First-principles data

We ran DFT-PBEsol on Tl_Al in Al2Sr3Ge4 (space group C2/m, No. 12) (1-in-6 replacement) and found that its substitution energy is 0.85 eV. When As_C in AgRbC2 (space group P4/mmm, No. 123) (1-in-16 replacement) is calculated with DFT-HSE06 (remark: doubtful: it includes the strain energy of another functional's geometry), the substitution energy is 1.84 eV. We ran WC on Li substituting for Mg in MgCdZn4O6 (space group Pm) (1 in 4) (remark: doubtful: it includes the strain energy of another functional's geometry) and found that its substitution energy is 2.97 eV. We ran MACE-MPA-0 (machine-learned potential) on Cr substituting for V in TiV2Si6 (space group C222) (1 in 8) and found that its substitution energy is 0.31 eV. When Ru_In (site 2 of 6) in Al2In6P7Sb (space group R3m, No. 160) (1-in-18 replacement) is calculated with DFT-r2SCAN, the substitution energy is 1.68 eV. When Cl_N in antiperovskite tetracobalt nitride (1-in-8 replacement) is calculated with DFT-PBEsol (remark: doubtful: a label or description may not fit the structure that was computed), the substitution energy is 2.33 eV. When vanadium substituting for silicon in cubic monocalcium silicate perovskite (1-in-8 replacement) is calculated with DFT-PBEsol, the substitution energy is 1.18 eV. When Ni_Pd (next to 12 Pd) in Pd7Ti (space group C2/m, No. 12) (1-in-28 replacement) is calculated with MACE-MPA-0 (machine-learned potential), the substitution energy is 0.32 eV. When As_N in TiYNO2 (space group I212121, No. 24) (1-in-8 replacement) is calculated with DFT-r2SCAN, the substitution energy is 4.64 eV. We ran SevenNet-0 (machine-learned potential) on Zr_Sc in Au2RhSc (space group P4/mmm, No. 123) (1-in-8 replacement) and found that its substitution energy is 0.34 eV. When Cr substituting for Ca in CaGe2O5 (space group P-1) (1 in 4) is calculated with r2SCAN+rVV10, the substitution energy is 4.31 eV. When P_C (next to 3 Ti and 3 Zr) in VTi2Zr2C5 (space group R-3m, No. 166) (1-in-20 replacement) is calculated with SOGGA, the substitution energy is 0.46 eV. We ran SevenNet-0 (machine-learned potential) on vanadium substituting for tantalum in Al3RhTa2 (space group P63/mmc, No. 194) (1-in-12 replacement) and found that its substitution energy is 0.31 eV. When Cu_In (6-fold site) in In3Se4 (space group R-3m, No. 166) (1-in-12 replacement) is calculated with DFT-HSE06 (remark: doubtful: it includes the strain energy of another functional's geometry), the substitution energy is 0.11 eV. We ran r2SCAN+D4 on Si_In in NaCl-type indium monophosphide (1-in-16 replacement) and found that its substitution energy is 0.50 eV. We ran DFT-PBEsol on Bi substituting for Cu in CuCr2Se4 (space group I41/amd) (1 in 4) and found that its substitution energy is 1.23 eV.